{"compound": "YAuAl", "space_group": "F-43m", "method": "DFT-PBE", "bulk modulus [GPa]": 79}
{"compound": "Sc2Fe5CoB2", "space_group": "P4/mbm", "method": "DFT-PBE", "volume [Å³ per atom]": 11.4}